PBE+D3(BJ) gives a sheet of 2H-TaS2 [P63/mmc] (2 layers) a cleavage energy of 0.5 J/m2.